Simulation summary

When Hf27.1Y9.5O53.2N10.1 glass is calculated with r2SCAN with HSE06's shift (remark: a learned potential made the glass), the calculated Tauc gap energy ET is 3.966 eV and the n at 633 nm is 2.172.
We ran r2SCAN with HSE06's shift on Si/Nb-doped Ta2O5 glass (15 cation % Si and 5 cation % Nb) (remark: a learned potential made the glass) and found that its calculated Tauc gap energy ET is 4.725 eV and its n at 633 nm is 1.996.
When amorphous W33Ti16Te51 oxide is calculated with r2SCAN with HSE06's shift (remark: a learned potential made the glass), the calculated Tauc gap energy ET is 3.572 eV and the n at 633 nm is 2.144.
When amorphous In58Sn31Si6W5 oxide is calculated with r2SCAN with HSE06's shift (remark: a learned potential made the glass), the calculated Tauc gap energy ET is 2.669 eV and the n at 633 nm is 2.074.
We ran r2SCAN with HSE06's shift on Ta15Hf10.5Nb4.5O69.9 glass (remark: a learned potential made the glass) and found that its calculated Tauc gap energy ET is 4.394 eV and its n at 633 nm is 2.135.
We ran r2SCAN with HSE06's shift on Al13.9Hf12.1Ti9.6O64.3 glass (remark: a learned potential made the glass) and found that its calculated Tauc gap energy ET is 4.383 eV and its n at 633 nm is 2.046.
We ran r2SCAN with HSE06's shift on amorphous Al81Nb19 oxide (remark: a learned potential made the glass) and found that its calculated Tauc gap energy ET is 4.450 eV and its n at 633 nm is 1.834.
When Nb17.6Si5.8Ti4.9Ge2.1O69.6 glass is calculated with r2SCAN with HSE06's shift (remark: a learned potential made the glass), the calculated Tauc gap energy ET is 4.309 eV and the n at 633 nm is 2.005.
When Si25.2B10.7Ba6.8O25.8N31.5 glass is calculated with r2SCAN with HSE06's shift (remark: a learned potential made the glass), the calculated Tauc gap energy ET is 4.801 eV and the n at 633 nm is 1.774.
We ran r2SCAN with HSE06's shift on Al21.8Ta10.9Zr2.5O64.9 glass (remark: a learned potential made the glass) and found that its calculated Tauc gap energy ET is 5.091 eV and its n at 633 nm is 1.896.
We ran r2SCAN with HSE06's shift on Zr23.9Mg8.7Hf3.6O63.8 glass (remark: a learned potential made the glass) and found that its calculated Tauc gap energy ET is 5.269 eV and its n at 633 nm is 2.095.
When Hf17.2Nb6.6La4.6Ti4.6O67 glass is calculated with r2SCAN with HSE06's shift (remark: a learned potential made the glass), the calculated Tauc gap energy ET is 4.367 eV and the n at 633 nm is 2.156.
We ran r2SCAN with HSE06's shift on amorphous Al44Zr34Hf22 oxide (remark: a learned potential made the glass) and found that its calculated Tauc gap energy ET is 5.364 eV and its n at 633 nm is 1.983.
We ran r2SCAN with HSE06's shift on ITO glass (Sn:In = 61:39) (remark: a learned potential made the glass) and found that its calculated Tauc gap energy ET is 2.074 eV and its n at 633 nm is 2.118.
When amorphous Si55Al24B21 oxynitride with 31% N is calculated with r2SCAN with HSE06's shift (remark: a learned potential made the glass), the calculated Tauc gap energy ET is 5.464 eV and the n at 633 nm is 1.664.
When amorphous Ge39Se54Te7 is calculated with r2SCAN with HSE06's shift (remark: a learned potential made the glass; this method failed a lab check: Tauc gap, between like materials), the calculated Tauc gap energy ET is 1.174 eV.